Crystal & System & Method & Length of the new Al-O bond in the product [Å] \\
\hline
chlorinated α-Al2O3(0001) (terminal Cl density 5.1 nm⁻², bridging OH density 5.1 nm⁻²) & reaction O-H* + AlMe3 → O-AlMe2* + CH4 (first ligand exchange), periodic cell with a 1.37 nm² cross section & r²SCAN+rVV10 & 1.86 \\